First-principles data

| Formula | Space group | Case | Theory | Result |
|---|---|---|---|---|
| lithium copper gallium oxide LiCuGa2O4 | Pc | - | HSE06 | mean atomic volume 11.4 Å³/atom |
| CaBe5N4 | I-4 | neutral N vacancy, N-rich | r2SCAN | E_f 5.87 eV |